First-principles data

Crystal; Symmetry; Case; Functional; Remark; Result
Na3MoO3F3; R3; biaxially strained by -1.5% in the (0001) plane; PBEsol; without LO-TO splitting; highest Γ-point phonon frequency 906 cm⁻¹
CuTl3As2Se2; P-4m2; lattice fixed to that of CuIn3As2Se2; mBEEF; -; theoretical band gap 0.00 eV